Simulation summary

[ωB97M-V//ωB97X-D3(BJ)] gaseous WSF2, name: difluorosulfidotungsten: ΔE for cation relaxation from the neutral equilibrium structure = -0.09 eV, E(anion, optimized) − E(anion, neutral geometry) = -0.39 eV
[scalar-relativistic PBE0] an isolated pair of neutral Cl and Fe atoms, lowest electronic state found, relative to the separate atoms (remark: not checked against measurements): pair potential V(r) at r = 1.8 Å = -2.534 eV
[r²SCAN] amorphous phase of In-Ga-Zn-O with 5:1:6 cation stoichiometry, In atom (bonded to 5 O; 3.10 Å from the defect) at interstitial H (charge -1; as a hydroxyl; nearest metals In at 2.6 Å, Zn at 2.6 Å, In at 2.7 Å, Zn at 2.7 Å and In at 2.8 Å) (remark: not checked against measurements; a learned potential made the glass; the structure isn't a minimum in HSE06; it may ionize in a larger cell; metals trap two of the electrons, and in HSE06 such forms are almost never as stable as charge +1; without the cell's charged background, about 0.2 eV higher per unit of positive charge; with the core hole its sign may differ): initial-state indium 1s core-electron binding energy minus its mean value in the film without defects = -0.05 eV, In 1s binding energy shift without final-state effects, relative to the same atom in the absence of the defect = 0.13 eV
[r2SCAN+rVV10] (110) face of germanium capped with hydrogen atoms, reaction PH3(g) + H* → PH2* + H2(g) (exchange with a surface group; the two bonds swap partners) at a surface Ge atom, surface supercell of 1.36 nm² (remark: not checked against measurements): adsorption energy prior to reaction, negative for binding = -0.15 eV, reaction energy after desorption of the gaseous product, relative to the separated reactants = -0.30 eV, reaction energy to the adsorbed product state, referenced to the separated reactants, before desorption = -0.33 eV, desorption energy of the gas-phase product = 0.03 eV